{"formula": "I4/mmm Sr₄P₂O (101) with a Fddd RuAl₂ (001) overlayer", "xc": "r2SCAN+rVV10 with HSE06 band edges", "valence offset (film less substrate) [eV]": 1.63, "conduction offset (film less substrate) [eV]": 0.320}
{"formula": "Fe (110) in contact with TiO2-ended BaTiO₃ (001)", "xc": "r2SCAN+rVV10", "spacing [Å]": 1.95}
{"formula": "P2₁/m MoTe₂ (001) covered by Pm3̄m TmMg (110)", "xc": "r2SCAN+rVV10", "work of separation [J/m²]": 1.39, "shortest distance across [Å]": 2.80, "contact potential [eV]": -0.863}
{"formula": "P3₁21 BeF₂ (101̄0) covered by Fm3̄m Au (111)", "xc": "r2SCAN+rVV10", "remark": "this method failed a lab check: work of separation", "work of separation [J/m²]": 0.328}
{"formula": "Fd-3m La2Zr2O7(110) on F-43m ZnTe(110)", "xc": "r2SCAN+rVV10", "work of separation [J/m²]": 0.436, "shortest distance across [Å]": 1.93, "interface dipole [eV]": -1.06}
{"formula": "R3̄m KYS₂ (0001) with a Pmn2₁ Ag₃PS₄ (100) overlayer", "xc": "r2SCAN+rVV10 with HSE06 band edges", "valence offset (film less substrate) [eV]": -0.678, "conduction offset (film less substrate) [eV]": -1.63}
{"formula": "P2₁/m HfS₃ (001) covered by Cmc2₁ Bi₂SiO₅ (100)", "xc": "r2SCAN+rVV10", "work of separation [J/m²]": 0.306, "shortest distance across [Å]": 3.05, "interface dipole [eV]": 0.316}
{"formula": "Mo(110) on Ti-ended Ti3SiC2(0001) (312 MAX structure)", "xc": "r2SCAN+rVV10", "work of separation [J/m²]": 4.92, "work of adhesion (at most twice the metal's surface energy) [J/m²]": 4.92, "contact angle [degrees]": 62.6, "spacing [Å]": 2.44}